According to GGA-PBEsol, cadmium metaphosphate (space group No. 162) (remark: without LO-TO splitting) has a highest zone-center phonon frequency of 880 cm⁻¹.
At the HSE06+D3(BJ) level, Sc2SiGeSe6 (space group R3) (-4.5% biaxial strain in the (0001) plane) (remark: without LO-TO splitting) shows a highest zone-center phonon frequency of 485 cm⁻¹.
At the HSE06+D3(BJ) level, N$_{2}$S$_{3}$O (space group No. 9) (under an applied pressure of 8 GPa) (remark: without LO-TO splitting) shows a highest zone-center phonon frequency of 1116 cm⁻¹.
According to HISS, SrNiP (space group P-6m2) (remark: without LO-TO splitting) has a highest zone-center phonon frequency of 338 cm⁻¹.